{"compound": "monoclinic zirconia", "system": "pair made of H at an interstitial site and H at an interstitial site (H_i–H_i), most stable configuration of each charge state", "method": "DFT-HSE06", "remark": "it may have changed its form; not checked against measurements", "change in defect formation energy at +2% biaxial strain in the (001) plane for charge state 0 [meV]": -139}
{"compound": "diamond cubic silicon", "system": "pair made of a substitutional Bi impurity and H at an interstitial site (Bi_Si–H_i), charge 0, C3v symmetry, atom: the defect's H, with 1 Si as neighbours", "method": "DFT-r2SCAN", "largest wavenumber from the one-atom partial Hessian (rest of the lattice frozen) [cm-1]": 1811, "Einstein wavenumber along the intermediate principal axis (all other atoms fixed) [cm-1]": 794, "ν̃_E (softest axis, all other atoms fixed) [cm-1]": 792}
{"compound": "baddeleyite-type hafnium oxide", "system": "substitutional Mn impurity at the Hf site (Mn_Hf), charge -1, spin 2, about C1 symmetry, nucleus: O with 3 Hf at 2.06 to 2.11 Å, 2.72 Å from the atom with the most spin", "method": "r²SCAN on HSE06 geometries", "e²qQ/h for ¹⁷O [MHz]": 1.94, "integrated spin magnetization in the atom's Voronoi volume [electrons]": 0.017}
{"compound": "dissociative electron capture by HBr yielding Br⁻ + H in the gas phase", "method": "r²SCAN-D4//ωB97X-D3(BJ)", "remark": "not checked against measurements", "E_th (thermochemical, 0 K) [eV]": 0.36}
{"compound": "gallium oxide", "space_group": "C2/m", "system": "β-Ga2O3 structure, b < c < a, β = 104°, (100)[001] shear, other stress components relaxed", "method": "DFT-PBEsol", "true stress in shear at 1.4% strain [GPa]": 1.04, "true stress in shear at 3.5% strain [GPa]": 2.63, "true stress in shear at 7% strain [GPa]": 5.31, "true stress in shear at 10.5% strain [GPa]": 7.99, "true stress in shear at 14% strain [GPa]": 10.6, "true stress in shear at 17.5% strain [GPa]": 13.0}
{"compound": "gaseous PH(NH2)", "system": "name: amidohydridophosphorus", "method": "binary-encounter-Bethe (BEB) theory on Hartree-Fock orbitals with an ωB97M-V threshold", "remark": "not checked against measurements; a structure keeps a stray imaginary mode", "total electron impact ionisation cross-section at 8 eV [Å²]": 0.0989, "total electron impact ionisation cross-section at 10 eV [Å²]": 0.426, "total electron impact ionisation cross-section at 12 eV [Å²]": 0.869, "total electron impact ionisation cross-section at 15 eV [Å²]": 1.78, "total electron impact ionisation cross-section at 20 eV [Å²]": 3.23, "total electron impact ionisation cross-section at 30 eV [Å²]": 5.21}
{"compound": "iridium adatom on the Si termination of MnP-type IrSi(011)", "system": "bulk-terminated, minimum-surface-energy termination", "method": "RPBE", "remark": "the same calculation in r2SCAN missed its lab check on pure metals' adatoms; the perfect crystal would probably distort at 0 K; the crystal distorts easily, so it may depend on the cell; may not be converged with the cell's size", "diffusion activation energy Q = E_f + E_m across [100], stoichiometric crystal at 300 °C [eV]": 2.31}
{"compound": "amorphous InGaZnO4 with a low mass density of 4.75 g cm⁻³", "system": "Ga atom (bonded to 4 O; 3.63 Å from the defect) at interstitial H (charge +1; as a hydroxyl; nearest metals In at 2.5 Å, In at 2.5 Å, Zn at 2.6 Å, In at 2.7 Å and In at 2.7 Å)", "method": "DFT-r2SCAN", "remark": "such values missed their lab check; a learned potential made the glass", "⁷¹Ga C_Q [MHz]": 21.3, "η (EFG)": 0.83}
{"compound": "(0001)-oriented α-Al2O3 with its surface hydroxylated to 15.3 bridging OH per nm²", "system": "Cl atom (bonded to Si; accepting 2 H bonds from O; one of 2 alike) of intact adsorbed SiH2Cl2, surface coverage 0.73 nm⁻²", "method": "PBEsol ΔSCF on r²SCAN+rVV10 geometries", "remark": "its lab check passed, but had no case like this; a bond of the surface opens", "BE(Cl 2p3/2) relative to E_vac of the surface prior to adsorption (single-line experimental calibration) [eV]": 202.88}
{"compound": "V2GaC MAX phase", "system": "structure optimized with r2SCAN", "method": "r²SCAN + Boltzmann transport with a constant mean free path", "remark": "this method missed its lab check", "n_H(295 K) from the magnitude of the mean Hall coefficient [×10²² cm⁻³]": 6.16, "μ_H(295 K) per nm of mean free path [cm² V⁻¹ s⁻¹]": 0.859}
{"compound": "gas-phase dissociation ZrCl2(NMe2)⁻ → ZrCl(NMe2)⁻ + Cl", "method": "ωB97M-V//ωB97X-D3(BJ)", "remark": "not checked against measurements", "energy of dissociation at 0 K [eV]": 5.39}
{"compound": "aluminum nitride", "space_group": "P63mc", "system": "P_N at the (0001) I1 stacking fault, charge state 0", "method": "HSE06 on r²SCAN geometries", "remark": "not checked against measurements", "E_seg at the site nearest the fault plane, negative for binding [eV]": -0.235}
{"compound": "wurtzite gallium nitride", "space_group": "P63mc", "system": "pair made of a substitutional Ge impurity at the Ga site and a native N interstitial (Ge_Ga–N_i), charge 0, Cs symmetry, local vibrational mode: the 2nd highest of 5, mostly of atoms other than the defect's N", "method": "PBEsol at r²SCAN's lattice", "harmonic wavenumber [cm-1]": 908}
{"compound": "TiN(100) slab, initially bare, with F surface coverage of 8.4 atoms per square nanometre", "system": "0.71 nm² surface cell", "method": "r²SCAN+rVV10", "mean Bader charge of added F bonded to 1 Ti [e]": -0.59, "average F–Ti bond length of added F bonded to 1 Ti [Å]": 1.751}
{"compound": "the reaction Ru(MeCp)2(g) + 31 O3(g) → Ru(s) + 12 CO2(g) + 31 O2(g) + 7 H2O(g)", "method": "rev-vdW-DF2", "remark": "this method missed its lab check, putting depositions too far uphill", "reaction energy (electronic) [eV]": -104.95, "ΔG at 200 °C with each gas at 1 bar [eV]": -116.85, "ΔG at 300 °C with each gas at 1 bar [eV]": -119.45, "ΔG at 400 °C with each gas at 1 bar [eV]": -121.99}
{"compound": "amorphous SiO2 surface bearing 4.1 OH groups per nm²", "system": "MoO2Cl2 adsorbed on a full inhibitor layer of trimethoxy(propyl)silane (bound by Si(nPr)(OMe)3 + H* → SiC5H13O2* + CH4O; 2.8 per nm²), 1.45 nm² surface unit cell, gas-phase pressure of 10 Pa", "method": "transition-state theory on ωB97M-V//r²SCAN+rVV10", "remark": "not checked against measurements; one patch of a glass that a learned potential made; the slab has a lower form; with estimated vibrations", "log10 of the equilibrium fractional coverage by the intact molecule at 400 °C, ignoring reactions": -9.9}